DFT results

Within RPBE on r2SCAN geometries, K diffusing by the vacancy mechanism in Mo [Im-3m] (replacing molybdenum, with a molybdenum-site vacancy as its partner) (remark: the same calculation in r2SCAN missed its lab check on differences between solutes) is found to have an Ea for diffusion, equilibrium cv of 3.51 eV and a diffusion activation energy at constant vacancy concentration of 0.72 eV. Within HSE06, an Ir substitutional on Al in AlN (charge 0, spin 1, about C3v symmetry, nucleus: N with 3 Al at 1.85 to 1.88 Å and 1 Ir at 2.07 Å, 2.07 Å from the atom with the most spin, mean of 3 alike) is found to have a smallest-magnitude principal value of the ¹⁴N hyperfine tensor of 1.90 MHz, a ¹⁴N A-tensor eigenvalue of intermediate magnitude of 6.94 MHz, an A(¹⁴N) principal value (largest in magnitude) of 10.2 MHz and a core-polarization contribution to the ¹⁴N isotropic hyperfine coupling constant of -3.77 MHz.